Simulation summary

[ωB97X-D3(BJ)] gaseous InCl2(hfac), name: dichloro(hexafluoroacetylacetonato)indium: In-Cl distance (center to ligand) = 2.286 Å, In-O distance (center to ligand) = 2.119 Å, Cl-In-Cl angle = 128 degrees, smallest Cl-In-O angle = 108 degrees, largest Cl-In-O angle = 109 degrees, O-In-O angle = 86 degrees